compound & space group & case & method & remark & result \\
\hline
Al2 C2 Ta3 Ti1 & No. 156 & neutral V_Ti center, 32-atom simulation cell & vdW-DF-C09 & - & density of states within about 0.4 eV of the Fermi level 0.337 states/eV per atom \\
TiSi & Cmmm & - & PBEsol & - & density of states within about 0.4 eV of the Fermi level 0.594 states/eV per atom \\
Al2 Co1 Ru1 & No. 225 & - & revPBE & doubtful & density of states within about 0.4 eV of the Fermi level 0.530 states/eV per atom \\
In3P2As & I4/mmm & - & r2SCAN & - & density of states within about 0.4 eV of the Fermi level 0.446 states/eV per atom \\
C1 Ge1 Si2 & No. 160 & P_C center, substituted fraction x = 1/7 & rSCAN & - & density of states within about 0.4 eV of the Fermi level 0.195 states/eV per atom \\
C2 Cr1 Ti1 & No. 166 & Ta_Ti center, substituted fraction x = 1/7 & rev-vdW-DF2 & - & density of states within about 0.4 eV of the Fermi level 0.557 states/eV per atom \\
face-centered cubic gold & - & Zn_Au center, substituted fraction x = 1/27 & PBEsol & doubtful & density of states within about 0.4 eV of the Fermi level 0.302 states/eV per atom \\
Hf1 O8 Ta1 Ti2 & No. 35 & - & PBE & doubtful & density of states within about 0.4 eV of the Fermi level 0.329 states/eV per atom; spin polarisation near the Fermi level 67.09 % \\
Hf2 N6 Nb3 Ti1 & No. 156 & O_N center (site 3 of 6), with 4.17% oxygen & PBE & - & density of states within about 0.4 eV of the Fermi level 0.326 states/eV per atom \\
Hf3C2N & I4/mmm & Nb substituting for Hf (next to 2 C and 4 N), 1 in 15 & revTPSS & - & density of states within about 0.4 eV of the Fermi level 0.201 states/eV per atom \\
ordered Sn0.25Ge0.75 & No. 156 & Sb_Sn center, with 11.1% antimony & RPBE & doubtful & density of states within about 0.4 eV of the Fermi level 0.147 states/eV per atom \\
Pt1 S1 Se1 & No. 11 & - & GFN1-xTB (tight binding) & doubtful: it relaxed to a cell whose proportions differ from the given one's by over 8% & density of states within about 0.4 eV of the Fermi level 0.113 states/eV per atom \\
Mo1 Nb1 S8 W2 & No. 156 & - & PBE+D3(BJ) & doubtful & density of states within about 0.4 eV of the Fermi level 0.189 states/eV per atom \\
ordered CoNiGe0.5Si1.5 & No. 38 & - & PBEsol & - & density of states within about 0.4 eV of the Fermi level 0.450 states/eV per atom; spin polarisation near the Fermi level -19.65 %; largest spin moment on one atom 0.335 μB; energy of mixing from Ni4GeSi3 and Co4GeSi3 in the Amm2 structure -26.61 meV/atom \\
Ge2PbC3 & P3m1 & - & PBE & - & density of states within about 0.4 eV of the Fermi level 0.217 states/eV per atom \\
Al6 Lu1 Th1 & No. 187 & neutral V_Al center (12-fold site), 24-atom simulation cell & LDA & - & density of states within about 0.4 eV of the Fermi level 0.394 states/eV per atom \\
MoWTe4 & - & sheet & r2SCAN & - & density of states within about 0.4 eV of the Fermi level 0.201 states/eV per atom \\
dhcp Al & P63/mmc & B substituting for Al (site 2 of 2), 1 in 36 & PBE+rVV10L & - & density of states within about 0.4 eV of the Fermi level 0.400 states/eV per atom \\
Cd3 Nb2 Sb4 & No. 215 & - & PBEsol & - & density of states within about 0.4 eV of the Fermi level 0.678 states/eV per atom \\
L11 PtCu & - & neutral V_Pt center, 32-atom simulation cell & PBE & - & density of states within about 0.4 eV of the Fermi level 0.561 states/eV per atom \\
ordered Hf0.5Ti0.5Si2 & No. 38 & Zr_Hf center, substituted fraction x = 1/9 & r2SCAN & - & density of states within about 0.4 eV of the Fermi level 0.245 states/eV per atom \\
As1 Cu1 Na1 & No. 194 & neutral Cu_As center, 24-atom simulation cell & PBE & doubtful & density of states within about 0.4 eV of the Fermi level 0.530 states/eV per atom \\
Ni1 Ru1 & No. 166 & neutral V_Ni center, 32-atom simulation cell & r2SCAN & - & density of states within about 0.4 eV of the Fermi level 1.299 states/eV per atom \\
NbP2O7 & Pa-3 & - & PBE & doubtful & density of states within about 0.4 eV of the Fermi level 0.429 states/eV per atom \\
Tc2Al & I4/mmm & neutral H interstitial, 27-atom cell & r2SCAN & - & density of states within about 0.4 eV of the Fermi level 0.441 states/eV per atom \\
delafossite PtCoO2 & - & at a (0001) biaxial strain of -2.25%, indices referred to the ordered structure's axes & PW91+U & - & density of states within about 0.4 eV of the Fermi level 0.213 states/eV per atom \\
Nb1 Pd1 Si1 & No. 62 & - & PBE & - & density of states within about 0.4 eV of the Fermi level 0.566 states/eV per atom \\
Hf1 Ni1 Si4 Ti2 & No. 6 & - & r2SCAN & - & density of states within about 0.4 eV of the Fermi level 0.534 states/eV per atom; energy of mixing from Ti3NiSi4 and Hf3NiSi4 in the Pm structure 23.52 meV/atom \\
Heusler TiFe2Sn & No. 225 & Nb_Ti center, with 12.5% niobium & PBE & - & density of states within about 0.4 eV of the Fermi level 0.400 states/eV per atom \\
In4 N2 P1 Sb1 & No. 1 & neutral V_P center, 32-atom simulation cell & r2SCAN & - & density of states within about 0.4 eV of the Fermi level 0.129 states/eV per atom \\
Ti3TaSi8 & Cm & neutral C interstitial, 24-atom cell & PBEsol & - & density of states within about 0.4 eV of the Fermi level 0.368 states/eV per atom \\
ordered Ba0.5Sr0.5Si2 & No. 164 & Bi_Si center (site 1 of 2), substituted fraction x = 1/16 & r2SCAN & - & density of states within about 0.4 eV of the Fermi level 0.231 states/eV per atom \\